Calculated properties

Si-O bond breaking by the H3PO4/H3O⁺ pair in the water-solvated Si(CH3)(OH)2-OSiH3 cluster model of a low-dielectric-constant organosilicate, 3 extra waters included explicitly, relative to the preassociated etchant at 1 M, direct path without adduct, other than the lowest found | ωB97M-V/C-PCM//B3LYP-D4 (remark: this method missed its lab check) | maximum Gibbs energy rise from the reactants or any minimum to a later transition state at 25 °C 80.7 kJ/mol
InGaZnO4 (amorphous, low density, 5.53 g/cm³), O atom (bonded to 1 Ga and 2 Zn; 2.52 Å from the defect) at an O vacancy holding two H (charge +2; as one H on metal and a hydroxyl; the missing O was bonded to 2 In and 2 Zn; nearest metals In at 1.9 Å, In at 2.1 Å, Zn at 2.4 Å, Zn at 3.1 Å and Ga at 3.6 Å) | r²SCAN (remark: not checked against measurements; a learned potential made the glass; without the cell's charged background, about 0.2 eV higher per unit of positive charge; with the core hole its sign may differ) | O 1s BE shift (initial state only) vs. mean O BE of the defect-free film 0.19 eV | initial-state oxygen 1s core-electron binding energy minus that of the same atom without the defect 0.54 eV
pseudomorphic W on Zr(0001), 2 monolayers | r2SCAN+rVV10 (remark: the slab's magnetism may be an artefact) | Φ 4.26 eV | shortest bond from the contact layer to a substrate Zr atom 3.02 Å | top-layer spin magnetic moment per atom (Hirshfeld, absolute value) 0.00 μ_B | E_d − E_F of the surface layer 0.19 eV
binding of the CH3O3S⁻ anion to [Zn(H2O)6]²⁺ yielding [Zn(CH3O3S)(H2O)5]⁺ + H2O in water, ligand, in any protonation state: methanesulfonate | r2SCAN-D4/SMD//B3LYP-D4 with 12 explicit outer waters (remark: the same calculation in ωB97M-V/SMD missed its lab check; the method's mean absolute error on like measurements is 1.9 log units) | log K for binding at 25 °C 1.3
gas-phase dissociation [(MgBr2)2]⁻ (rearranged) → MgBr2⁻ + MgBr2 | ωB97M-V//ωB97X-D3(BJ) (remark: not checked against measurements) | 0 K dissociation energy 2.27 eV
adsorbate-free Ta(110), C atom (bonded to 3 H and O) of intact adsorbed MeOH, surface coverage 0.81 nm⁻² | RPBE ΔSCF on r2SCAN+rVV10 geometries (remark: not checked against measurements; at best metastable, as a reacted form is lower) | core-level C 1s binding-energy shift (relative to C bonded to 3 H and O in gaseous MeOH, after adding the adsorbate-free surface's work function) -1.36 eV
isolated neutral Ni–Os atom pair, zero of energy at infinitely separated atoms, lowest electronic state obtained | scalar-relativistic Hartree-Fock (remark: not checked against measurements) | interaction energy ΔE_int at 0.8 Å 413.0 eV | interaction energy ΔE_int at 0.9 Å 241.4 eV
diamond cubic silicon, defect pair of a nitrogen interstitial defect and a nitrogen interstitial defect, charge 0, C2h symmetry, local vibrational mode: the 6th highest of 8, mostly of atoms other than the defect's N and N | r²SCAN | squared amplitude of the normalized mass-weighted eigenvector on a Si atom 1.73 Å from the defect N, largest of 4 such values 0.22 | fraction of the mode's kinetic energy on a Si atom 1.73 Å from the defect's N atom (2nd largest fraction among 4 such atoms) 0.22 | squared amplitude of the normalised mass-weighted eigenvector on a Si atom 1.73 Å from the defect N, 3rd largest of 4 such values 0.19 | fraction of the mode's kinetic energy on a Si atom 1.73 Å from the defect's N atom (4th largest fraction among 4 such atoms) 0.19 | fraction of the mode's kinetic energy on a nearby Si atom (larger contribution of 2 such atoms) 0.03 | modal KE fraction (nearby Si, lower value of 2) 0.03
α-cristobalite SiO2(101) surface with 4.9 single silanol groups per nm², N atom (in C16H42N4Zr; bonded to H, 2 C and Zr) of reacted Zr(NEt2)4 (turned into C16H42N4Zr (with H2 from the slab, on O)), surface coverage 0.61 nm⁻² | PBEsol ΔSCF on r2SCAN+rVV10 geometries (remark: its lab check passed, but had no case like this; other products may be lower) | N 1s BE (vs. E_vac of the adsorbate-free surface, one-point calibration to experiment) 405.65 eV
scission of surface-bound RuCl(CO)3 into surface-bound RuCl(CO)2 and CO on Ru(0001) | r2SCAN+rVV10//rev-vdW-DF2 (remark: the same calculation in rev-vdW-DF2 missed its lab check; an earlier saddle may be higher) | reaction barrier measured from the adsorbed reactant 0.64 eV
CHCCH adsorbed on Si-terminated TaSi2(10-12) | rev-vdW-DF2 (remark: this method missed its lab check; the surface itself rearranges) | formation energy ΔE_f with respect to gaseous CH4 and H2 3.07 eV
Ti-substituted ZrO2 with the tetragonal P42/nmc structure and an Ti cation fraction of 12.5%, epitaxial constraint: polar phase (001), biaxial strain +2%, orientation of lowest energy for this phase, 1 SQS, Zr28Ti4O64 | r2SCAN+rVV10 (remark: the tetragonal cell is distorted, and is tetragonal only on average) | mean Born effective charge on Ti atoms 5.24 e | mean Born effective charge on Zr atoms 5.41 e | mean Born effective charge on O atoms -2.69 e
clean TiSi2(001) with the C54 structure, reaction [C4H9S]* + HfCl4 → Cl* + [C4H9S]HfCl3 at a full inhibitor layer of butanethiol (bound by BuSH → C4H9S* + H*; 5.1 per nm²), 10 Pa gas pressure, 1.57 nm² cell | transition-state theory on r2SCAN+rVV10 (remark: not checked against measurements; a higher saddle may lie on the way; from a constrained structure, not a true saddle; other bonds change too; the slab has a lower form; with estimated vibrations) | log10 of the net rate per site in s⁻¹ at 150 °C, ignoring competing reactions -27.0 | log10 of the net rate per site in s⁻¹ at 250 °C, ignoring competing reactions -22.0 | log10 of the net rate per site in s⁻¹ at 350 °C, ignoring competing reactions -18.5
OH-covered monoclinic HfO2(-111) (2.3 terminal OH nm⁻², 2.3 bridging OH nm⁻²), band of the bend of OH bonded to two Hf (the lower in wavenumber of 2 such; 2 modes per cell) at the reacting site before the step O-H* + HfCl4 → O-HfCl3* + HCl, cell area 1.3 nm² | PBEsol (remark: such values missed their lab check in r2SCAN+rVV10) | intensity-weighted ⟨ν̃_harm⟩ 1014 cm-1
one boron atom incorporated on the cobalt sublattice of CoSi at 4.3 Å below the Co/Si-terminated (100) face, relaxed B position: off-site | rev-vdW-DF2 | height of B relative to the top atomic plane of the clean surface -3.96 Å | Δr(B) relative to the lattice site 0.99 Å | d_min(B–Co) 2.01 Å | d_min(B–Si) 2.06 Å | Bader effective charge of B -0.61 e | maximum host-atom displacement Δr_max 0.34 Å
wz-AlN:Ga,Gd with 16.7% Ga and 16.7% Gd as percentages of all cation sites, fully relaxed, single Al32Ga8Gd8N48 SQS | r²SCAN (remark: not checked against measurements) | a-axis lattice parameter 3.245 Å | lattice constant c 5.150 Å
α-Al2O3 in R-3c, F on O's site next to interstitial H, in its lowest form at each charge | HSE06 (remark: the pair may not be bound; not checked against measurements) | relaxation volume at charge +2, Fermi level at the top of the valence band 7.0 Å^3 | relaxation volume in charge state +2 with the Fermi level at the conduction band minimum 23.5 Å^3 | dE_f/dε_∥ ((001) biaxial strain, tension positive, charge state +2, E_F = E_VBM) 63 meV/% | lowest slope of formation energy vs. tensile strain among defect orientations, uniaxial stress along [100], charge +2, Fermi level at the valence band maximum 11 meV/% | maximum strain derivative of the defect formation energy over orientations, uniaxial tension along [100], charge state +2, Fermi level at the VBM 29 meV/%
tetragonal (P42/nmc) ZrO2:V,N with V at a cation-site fraction of 12.5% and N at an anion-site fraction of 6.25%, fully relaxed, single Zr28V4O60N4 SQS | r2SCAN+rVV10 (remark: this method missed its lab check; the tetragonal cell is distorted, and is tetragonal only on average) | direction-averaged clamped-strain static permittivity 37.0 | minimum principal value of the static relative permittivity tensor at fixed strain 20.2 | middle principal static relative permittivity at fixed strain 41.1 | maximum principal value of the clamped static dielectric tensor (constant strain) 49.8
reaction HCl* → Cl* + H* on Ni/Si-terminated NiSi(111) precovered with 3.5 Cl per nm², surface cell area 1.16 nm² | harmonic transition-state theory on r2SCAN+rVV10//rev-vdW-DF2 (remark: the same calculation in rev-vdW-DF2 missed its lab check on clean surfaces' barriers; the layer rearranges into a higher form than its reference, and a lower one may exist) | log10 of the backward rate constant in site⁻¹ s⁻¹ at 300 °C and unit coverages 1.1
*CH3CO → *CH3C + *O on the Al/Co-terminated CoAl(110) facet | r2SCAN+rVV10//rev-vdW-DF2 (remark: not checked against measurements; the slab's lower magnetic state isn't used) | reaction energy relative to isolated adsorbed species, without coadsorbate interactions -0.82 eV
rutile TiO2 with 1 Hf for Ti in 8 formula units, (110) film clamped to the lattice of RuO2, space group Cm | HSE06 on r2SCAN+rVV10 geometries (remark: not checked against measurements; for one orientation of the dopants; its symmetry isn't settled) | calculated electronic band gap 3.58 eV
the reaction W(CH3NCH2)(N(CH3)2)* → W(N(CH3)2)* + CH3NCH2* on W(110) | optB88-vdW//rev-vdW-DF2 (remark: this method puts whole depositions too far uphill) | reaction energy relative to isolated adsorbed species, without coadsorbate interactions 0.66 eV
Si vacancy near the interface of SiO2 on 4H-SiC(11-20), in 4H-SiC, d = 5.3 Å from interface 2, site CN = 4 (C) | HISS (remark: one site in one model; one charge is only metastable; the same calculation in HSE06 missed its lab check) | -3/-4 CTL referenced to the 4H-SiC VBM 3.82 eV
N2H4 adsorbed on bare β-Ga2O3(010), coverage 0.73 per nm², intact | RPBE-D3//r2SCAN+rVV10 (remark: the surface is metastable, as it has a lower form) | E_slab+ads − E_slab − E_ads,free -2.70 eV
monoclinic (P21/c) HfO2 where La and Y occupy 6.25% and 6.25% of the cation sites and compensating vacancies occupy 3.12% of the O sites, fully relaxed, single Hf28La2Y2O62 SQS | LDA (remark: not checked against measurements) | calculated electronic band gap (counting any defect levels) 3.39 eV
gas-phase ion-pair formation e⁻ + AsH2(OiPr) → AsH2⁻ + OiPr⁺ (rearranged) + e⁻ | ωB97M-V//ωB97X-D3(BJ) (remark: not checked against measurements) | 0 K thermochemical threshold energy 7.19 eV
the gas-phase reaction Ta(nPr)F4 → TaF4 + nPr | a collision-limit estimate on PBE0-D3(BJ) (remark: not checked against measurements) | common logarithm of an upper bound on the high-pressure-limit rate constant in s⁻¹ at 200 °C -10.1 | common logarithm of an upper bound on the high-pressure-limit rate constant in s⁻¹ at 300 °C -4.9 | common logarithm of an upper bound on the high-pressure-limit rate constant in s⁻¹ at 400 °C -1.2
3C-silicon carbide in F-43m, defect pair of boron replacing carbon and a carbon vacancy, lowest-energy configuration for each charge state | HSE06 (remark: not checked against measurements) | ε(0/-1) − E_VBM at ΔV/V = -1.5% (hydrostatic) 2.011 eV | ε(0/-1) − E_VBM at ΔV/V = +1.5% (hydrostatic) 2.040 eV | ε(0/-1) − E_VBM at -2% (001) biaxial strain, lowest-energy orientation 1.657 eV | ε(0/-1) − E_VBM at +2% (001) biaxial strain, lowest-energy orientation 1.788 eV | CTL (0/-1) from the valence band edge at -1% strain, [110] uniaxial loading, most favourable orientation 1.883 eV | CTL (0/-1) from the valence band edge at +1% strain, [110] uniaxial loading, most favourable orientation 1.957 eV
borophosphosilicate glass with three B and two P to 14 Si (modelled as Si28B6P4O75), reaction B-O + H2 → B-H + H-O of one molecule with one B-O bond, at the bond with the lowest transition state found | rev-vdW-DF2 on r2SCAN+rVV10 geometries (remark: barely checked against measurements; the glass is a bond-switching model; probably about 0.2 eV too low, to judge by coupled cluster on molecules; the attacked bond doesn't fully break) | E_act with respect to the molecule's most favorable state next to the bond 0.67 eV
free-standing rutile (P42/mnm) SnO2(110) slab with 8 cation layers, adsorbate-free | r2SCAN+rVV10 (remark: not checked against measurements) | surface stress component parallel to the 3.20 Å lattice vector (positive = tensile) 3.13 N/m | τ_⊥ (surface stress normal to the 3.20 Å cell edge, tension positive) -0.88 N/m | shear surface stress abs(f_12) (axis 1 along the 3.20 Å lattice vector) 0.00 N/m
amorphous In-Ga-O with In:Ga = 1:1, O atom (neighbours Ga at 1.91 Å (which has 5 O), In at 2.10 Å (4 O), In at 2.22 Å (6 O), In at 2.31 Å (6 O); 3.32 Å from the defect) at an O vacancy (charge +1; the missing O was bonded to 1 In and 2 Ga; nearest metals Ga at 1.7 Å, In at 1.9 Å, Ga at 2.6 Å, Ga at 3.3 Å and In at 3.4 Å) | HSE06 on r2SCAN geometries (remark: a learned potential made the glass; this form is never the stable one in HSE06) | s-like net spin within the atom's PAW radius 0.003 electrons | p spin population ρ_p inside the atom's PAW sphere 0.051 electrons
ordered In0.125Al0.875N in Cm, boron interstitial defect, alloy with ordered site occupancies | r²SCAN | Bader charge of the B atom in charge state +3 2.22 e | Bader charge of the B atom in charge state +2 1.56 e | Bader charge of the B atom in charge state +1 0.77 e | Bader charge of the B atom in charge state 0 0.04 e